DFT results

| compound | symmetry | case | functional | substitution energy [eV] |
|---|---|---|---|---|
| GdVO4 | I41/amd | H substituting for O, 1 in 24 | DFT-PBEsol | 4.82 |
| orthorhombic Al3InP3As | Pmm2, no. 25 | phosphorus-site carbon (site 3 of 3), 1 in 12 | DFT-PBEsol | 2.54 |